Simulation summary

The band of the O-H stretch of OH bonded to Si (one mode per cell) at the reacting site after the step O-H* + HfCp2Cl2 → O-Hf(C5H5)2Cl* + HCl on OH-terminated α-cristobalite SiO₂(101) with 4.9 single Si-OH groups per nm² (computational cell 1.6 nm² in area) was studied in GGA-PBEsol (remark: the product may have lower forms), where its average length of the stretching bonds equals 0.973 angstrom.